| Compound | Symmetry | System | Theory | Remark | Result |
|---|---|---|---|---|---|
| amorphous form of Ga2O3 | - | Ga atom (neighbours O at 1.86, 1.88 and 1.90 Å; H at 1.56 Å; nearest metal Ga at 2.90 Å; 1.56 Å from the defect) at an O vacancy holding two H (charge 0; as two H on metals; the missing O was bonded to 3 Ga; nearest metals Ga at 1.7 Å, Ga at 1.9 Å, Ga at 2.1 Å, Ga at 2.9 Å and Ga at 3.2 Å) | LAK ΔSCF on r²SCAN geometries | not checked against measurements; a learned potential made the glass | Ga 2p XPS binding energy shift vs. the mean over Ga atoms in the defect-free film 0.44 eV |
| amorphous form of InGaZnO4 | - | O atom (bonded to 1 In, 1 Ga and 2 Zn; 2.97 Å from the defect) at an O vacancy holding one H (charge +1; as H on metal; the missing O was bonded to 1 Ga and 2 Zn; nearest metals Ga at 1.7 Å, Zn at 2.2 Å, Zn at 2.3 Å, Ga at 3.2 Å and Ga at 3.4 Å) | HSE06 on r²SCAN geometries | such values missed their lab check; a learned potential made the glass | C_Q(¹⁷O) -3.06 MHz |
| gas-phase dissociation SiMe2(OH)2⁺ → SiMe2(OH) + OH⁺ | - | - | ωB97M-V//ωB97X-D3(BJ) | not checked against measurements | reaction energy for dissociation at 0 K 9.21 eV |
| dangling bond on a silicon atom with two nitrogen and one oxygen nearest neighbors, in the vicinity of the Si4O5N2/Si(001) interface | - | 1.9 Å into the amorphous Si4O5N2 from interface 1, total charge 0, reaction: Si-H + HF → Si-F + H2 | r²SCAN+rVV10 | one path at one site in one model; not checked against measurements | initial-state energy E_IS referenced to the isolated neutral passivated dangling bond and HF(g) -0.50 eV; E(TS) w.r.t. isolated passivated site (q = 0) + gas-phase HF 1.11 eV; final-state energy E_FS measured from the neutral passivated site and gas-phase HF at infinite separation -1.56 eV; ΔE of reaction, isolated reactants to isolated products -1.44 eV |
| reaction Al(iPr-amd)Cl2* → Al(iPr-amd)Cl* + Cl* on Al/Co-terminated CoAl(110) | - | iPr-amd: N,N'-diisopropylacetamidinate | harmonic transition-state theory on r²SCAN+rVV10//rev-vdW-DF2 | the same calculation in rev-vdW-DF2 missed its lab check on barriers; the slab's lower magnetic state isn't used | log10 of the reaction probability per gas-surface collision at 300 °C 0.0 |
| Σ99 (771)[1-10] symmetric tilt grain boundary in diamond-cubic C | - | - | HSE06 | not checked against measurements; a lower structure may exist | grain boundary energy 2.534 J/m^2 |
| non-crystalline SiO2 with 4.1 surface OH groups per square nanometer | - | reaction O-H* + Ru(PhEt)(Et-chd) → O-Ru(PhEt)(Et-chd·H)* (Ru(PhEt)(Et-chd) = (1-ethyl-1,4-cyclohexadiene)(ethylbenzene)ruthenium) at a full inhibitor layer of butylphosphonic acid (bound by BuPO3H2 + OH* → PC4H10O3* + H2O; 3.4 per nm²), less one molecule per cell,, 1.45 nm² cell, gas at 10 Pa | transition-state theory on r²SCAN+rVV10 | not checked against measurements; a spectator ligand has slipped on or left its metal; an unconfirmed saddle; one patch of a glass that a learned potential made; the product can fall back, so it assumes a further step that takes 1 s; the slab has a lower form; with estimated vibrations | log₁₀ of the net reaction rate per surface site (s⁻¹) at 150 °C, side reactions ignored -26.8; log₁₀ of the net reaction rate per surface site (s⁻¹) at 250 °C, side reactions ignored -24.9; log₁₀ of the net reaction rate per surface site (s⁻¹) at 350 °C, side reactions ignored -23.5 |
| clean (110) facet of W | - | tetrakis(dimethylamido)titanium adsorbed, 1.13 nm² cell | transition-state theory on r²SCAN+rVV10 | - | activation energy of non-dissociative desorption at 250 °C (Arrhenius) 3.81 eV; log10 of the pre-exponential for desorption of the adsorbed molecule without reaction, in s⁻¹, at 250 °C 24.0; common logarithm of k_des in s⁻¹ for the molecularly adsorbed species leaving intact at 150 °C -21.5; common logarithm of k_des in s⁻¹ for the molecularly adsorbed species leaving intact at 250 °C -12.7; common logarithm of k_des in s⁻¹ for the molecularly adsorbed species leaving intact at 350 °C -6.9; common logarithm of k_des in s⁻¹ for the molecularly adsorbed species leaving intact at 450 °C -2.6 |
| amorphous HfF4 | - | reaction Hf* + 4 F* + 2 C2H6(g) → Hf vacancy + HfF2(C2H5)2(g) + 2 HF(g) at a top Hf atom (originally bonded to 6 F), 1.39 nm² cell | rev-vdW-DF2//r²SCAN+rVV10 | r2SCAN+rVV10 missed its lab check on which materials etch; one site of one small amorphous model | overall ΔE per removed atom 6.94 eV |
| polar Pca2₁ HfO2 containing In on 6.25% of cation sites together with compensating O-site vacancies on 1.56% of O sites | - | (111) film at 0% biaxial strain, one quasi-random Hf30In2O63 cell | r²SCAN+rVV10 | - | crystallographic density 10.269 g/cm³; effective polar phonon wavenumber 308 1/cm |
| reaction SiH4* + Cl* → SiH3* + HCl* on Si-terminated ZrSi2(021) (axes c < a < b) | - | - | optB88-vdW//rev-vdW-DF2 | the same calculation in rev-vdW-DF2 missed its lab check; probably too high; only an estimate, as no saddle converged | reaction barrier referenced to the separately adsorbed reactants 1.58 eV |
| amorphous Y2Si2O7 network | - | reaction Y-O + H2O → Y-OH + H-O of one molecule with one Y-O bond, at one 2.31 Å bond picked as typical, with the attacked Y bonded to 7 O, and the leaving O to 1 Si and 2 Y at angles of 87° and 127° to the bond, with the molecule beside it, before it reacts | r²SCAN+rVV10 | a learned potential made the glass; other bonds change too | net charge on the attacked Y by Bader partitioning 2.24 e; Bader charge q(O) of the leaving atom -1.56 e; net Bader charge on the reacting molecule's O -1.36 e; Bader charge of the transferred hydrogen 0.64 e |
| a fault with a vector of about [0.45 -0.41 0.5], which began as the Al-rich antiphase boundary on (2 1 0) with displacement vector 1/2[1 -1 1] in CsCl-type RuAl | - | - | r2SCAN | it slid to another displacement vector as it relaxed | excess volume per area (against the perfect crystal with as many atoms) 0.09 Å; shortest Al–Al interatomic distance 2.70 angstrom; nearest-neighbor Al-Ru distance (shortest) 2.50 angstrom; shortest Ru–Ru interatomic distance 2.61 angstrom |
| gas-phase reaction B(OEt)3 + H2S → B(OEt)2(SH) + EtOH | - | - | ωB97M(2)//PBE0-D3(BJ) | not checked against measurements | molar enthalpy of reaction, Δ_rH_m, at 298 K 69.4 kJ/mol |
| otherwise H-covered Si(110) | - | band of the symmetric Ge-H stretch of GeH3 bonded to Si (one mode per cell) at the reacting site after the step GeH4(g) → GeH3* + H* (at two bonded surface atoms (bare Si and bare Si)), 1.3 nm² cell | r²SCAN+rVV10 | the product may have lower forms | harm. freq. 2113 1/cm; band position with Morse anharmonic correction 2036 1/cm; harmonic wavenumber with deuterium substituted for hydrogen 1499 1/cm |
| polar Pca2₁ Hf0.5Zr0.5O2 containing Sc on 6.25% of cation sites together with compensating O-site vacancies on 1.56% of O sites | - | (001) film at +2% biaxial strain, one quasi-random Hf15Zr15Sc2O63 cell, uniform polarization reversal with the polar and spacer layers swapping roles | PBEsol | not checked against measurements | polarization switching barrier 16.1 meV per formula unit; energy of the switched state relative to the initial state, with the dopant sites unchanged 6.8 meV per formula unit; P_sp (half the switching charge along c) 43.4 μC/cm2 |
| gas-phase dissociation n-C5H12 → CH3CH2CH2CH2CH2 + H | - | parent molecule: pentane | B2GP-PLYP-D3(BJ)//ωB97X-D3(BJ) | not checked against measurements | bond strength (BDE, 0 K) 4.22 eV |
| the reaction Ti(CH3)2Cp2* → Ti(CH3)Cp2* + CH3* on Al-terminated Al3Ti(110) | - | - | rev-vdW-DF2 | this method missed its lab check; it probably has a faster way to split; an earlier saddle may be higher | activation barrier relative to the adsorbed reactant 0.26 eV; E_TS relative to the gas-phase reactant -0.39 eV |
| gas-phase reaction PdCp(allyl) + NH3 → Pd(allyl)(NH2) + CpH | - | - | CCSD(T)//PBE0-D3(BJ) | not checked against measurements; the saddle lies below the separated products; the barrier from the reactants' complex may be much higher | enthalpy of activation at 298 K (one step, relative to separated reactants) 90.0 kJ/mol |
| the gas-phase dissociative electron attachment e⁻ + Ti(iPr)Cl3 → Ti(iPr)Cl2⁻ (rearranged) + Cl | - | - | r²SCAN-D4//ωB97X-D3(BJ) | not checked against measurements | 0 K thermochemical threshold energy 3.25 eV |
| amorphous oxide with a metal composition of In:Ga:Zn = 4:1:1 | - | O atom (bonded to 3 In and 1 Zn at 2.09 to 2.40 Å), defect-free, quenched sample 2 | r²SCAN with semicore states | such values missed their lab check; a learned potential made the glass | C_Q(¹⁷O) 3.16 MHz |
| vacuum-separated ZrO2 (100) slab containing 6 cation layers and constructed from the monoclinic structure (space group P21/c) | - | 2×1 cell, bare | HSE06 on r²SCAN+rVV10 geometries | not checked against measurements; the k-mesh can miss a band edge | average ionization potential of the two surfaces 8.25 eV; average electron affinity (EA) of the top and bottom surfaces 3.26 eV; calculated energy gap (counting any surface states) 4.99 eV |
| monoclinic HfO2 | P21/c | Cu on Hf's site, charge +1, spin 1, about C1 symmetry, nucleus: O with 1 Cu at 1.80 Å and 2 Hf at 2.08 to 2.20 Å, 2.62 Å from the atom with the most spin | HSE06 | a lower, rearranged state exists; the ground state is unsure | site-projected net spin of p character (PAW sphere) 0.035 electrons |
| the reaction MoCl5* → MoCl4* + Cl* on Si-terminated tetragonal MoSi2(112) precovered with 16.9 Si per nm² | - | 1.24 nm² cell | r²SCAN+rVV10//rev-vdW-DF2 | the same calculation in rev-vdW-DF2 missed its lab check on clean surfaces' barriers; the layer has a lower arrangement that the search missed; the surface itself rearranges; counts from the reactant's rearranged layer; the top may be too high, as its layer is in a higher form than the reactant's | E_TS relative to the gas-phase reactant -2.99 eV; transition-state destabilization relative to the clean surface, both energies referenced to the gas (positive = less stable) 0.80 eV |